Formula  Symmetry  System  Method  Remark  γ_surf [J/m²]
Zr2S3  R-3  (11-20) surface, 12.3 Å film  HSE06  doubtful: it includes the strain energy of another functional's geometry  0.75
Hf5Fe4Ga (101)  P4/mmm  9.2 Å thick film  r2SCAN  doubtful  2.17
MnRuCoSn (110)  F-43m  8.6 Å thick film  PBEsol  -  1.94
MoSi2-type Ti2Pd (101)  I4/mmm  14.7 Å thick film  AM05  doubtful: it includes the strain energy of another functional's geometry  2.37
Hf6SnC  R-3  (11-20) surface, 12.7 Å film  PBEsol  -  2.05
TaFeSi (100)  Pnma  12.2 Å thick film  PBEsol  -  3.40
TiIr2In (110)  P4/mmm  4.2 Å thick film  PBEsol  -  2.02
Pd2Ni3 (10-11)  R-3m  6.8 Å thick film  PBEsol  -  2.10
Ba4TeI4 (110)  C2/m  9.2 Å thick film  PBEsol  -  0.44
Ta5W (110)  P4/mmm  4.6 Å thick film  HISS  doubtful: it includes the strain energy of another functional's geometry  2.98
RbZnP (11-20)  P63/mmc  6.1 Å thick film  LDA  doubtful: it includes the strain energy of another functional's geometry  0.66
Ni3CuAl2  P4/mmm  (110) surface, 4.1 Å film  MS-B86bl  doubtful: it includes the strain energy of another functional's geometry  1.77
LiCl (100)  P42/mnm  13.1 Å thick film  r2SCAN  -  0.20
Ba5Mg (100)  C2/m  20.5 Å thick film  HSE06  doubtful: it includes the strain energy of another functional's geometry  0.29
rock-salt InSe  Fm-3m  (001) surface, 17.4 Å film  vdW-DF-cx  doubtful: it includes the strain energy of another functional's geometry  0.40
ZrCuGeAs (100)  P4/nmm  9.2 Å thick film  HSE06  doubtful: it includes the strain energy of another functional's geometry  1.68
TaNi2Al3  P4/mmm  (110) surface, 4.0 Å film  vdW-DF3-opt2  doubtful: it includes the strain energy of another functional's geometry  1.99
K2SrCd2O4 (010)  C2/m  7.4 Å thick film  r2SCAN  -  0.68
RbZnInAs2 (100)  C2/m  20.2 Å thick film  PBEsol  -  0.41
HfCuSiAs (100)  P4/nmm  3.6 Å thick film  r²SCAN+SOC  -  1.49
Ti5WCo4 (101)  P4/mmm  11.8 Å thick film  r2SCAN  -  2.83
Ca5Zn4Ge (110)  P4/mmm  10.1 Å thick film  PET-OMat-S (machine-learned potential)  -  0.56
Ruddlesden-Popper Sr2TiO4 (100)  I4/mmm  7.7 Å thick film  SevenNet-0 (machine-learned potential)  -  0.88
VPt5Ni6 (001)  Immm  5.6 Å thick film  r2SCAN  doubtful  2.02